DFT results

Within rVV10, the (110) facet of fct CoPt (film 9.5 angstroms in thickness) (remark: doubtful: it includes the strain energy of another functional's geometry) is found to have a surface energy σ of 2.34 J m⁻².

Within DFT (PBE), the (010) surface of VMoGe4 (P21/m) (6.9 Å film) is found to have a surface energy σ of 1.60 J m⁻².

Within SevenNet-0 (machine-learned potential), the (11-20) facet of NaLuS₂ (R-3m) (film 7.6 angstroms in thickness) is found to have a surface energy σ of 0.81 J m⁻².

The (100) surface of Al2Cu (C2/m) (13.4 Å film) was studied in r2SCAN meta-GGA (remark: doubtful: it includes the strain energy of another functional's geometry), where its surface energy σ equals 0.95 J m⁻².

The (010) surface of GeC5Si2 (Cm) (7.5 Å film) was studied in PET-OMAD-S (machine-learned potential), where its surface energy σ equals 2.33 J m⁻².

The (100) facet of ThCr2Si2-type BaPd₂As₂ (film 8.9 angstroms in thickness) was studied in vdW-DF-cx (remark: doubtful: it includes the strain energy of another functional's geometry), where its surface energy σ equals 0.91 J m⁻².

Within DFT-LDA, the (11-20) facet of Si₃CGe₂ (P3m1) (film 7.2 angstroms in thickness) is found to have a surface energy σ of 0.80 J m⁻².

The (100) facet of WP₂ (C2/m) (film 11.1 angstroms in thickness) was studied in DFT (PBEsol), where its surface energy σ equals 1.80 J m⁻².

The (110) facet of zinc-blende CuCl (F-43m) (film 9.6 angstroms in thickness) was studied in DFT-LDA (remark: doubtful: it includes the strain energy of another functional's geometry), where its surface energy σ equals 0.17 J m⁻².

The (001) surface of Pb2SeTe (P-1) (14.5 Å film) was studied in DFT-LDA (remark: doubtful: it includes the strain energy of another functional's geometry), where its surface energy σ equals 0.54 J m⁻².

Within DFT (PBE), the (010) facet of WMoGe₂Si₂ (Amm2) (film 7.0 angstroms in thickness) is found to have a surface energy σ of 1.89 J m⁻².

The (11-20) facet of Hg₅SSe₂Te₂ (R3m) (film 6.8 angstroms in thickness) was studied in DFT (PBE), where its surface energy σ equals 0.12 J m⁻².